cubic Hf₃MgN₄ (space group Pm3̄m); r²SCAN; shear modulus 190.9 GPa; Young's modulus 460 GPa
Cu4MnTe4 (space group I-42m); r2SCAN+U; shear modulus 21 GPa; Young's modulus 57 GPa
tetragonal MgNbPd₆ (space group P4/mmm); r²SCAN; shear modulus 73 GPa; Young's modulus 193 GPa
Sr3CdO4 (space group Cmmm); r²SCAN; shear modulus 49 GPa; Young's modulus 127 GPa